N on O's site in amorphous InGaZnO4 (cooled at 270 K/ps), charge 0, with N bonded to Ga at 1.91 Å, In at 2.13 Å, In at 2.26 Å; r²SCAN (remark: a learned potential made the glass); Bader charge of that N -1.13 e